DFT results

hydroxylated anatase TiO$_{2}$(001) at a terminal OH coverage of 4.7 nm⁻², surface Ti atom (bonded to 6 O; 1.5 Å below the adsorbate-free surface's top heavy atom) beside intact adsorbed EtCOOH, coverage 0.78 × 10¹⁴ cm⁻²
functional: HSE06 ΔSCF on r2SCAN+rVV10 geometries
remark: the real surface's full reconstruction is left out; less sure for a transition metal in a compound
Ti 2p3/2 core-level shift with respect to the substrate line: -0.52 eV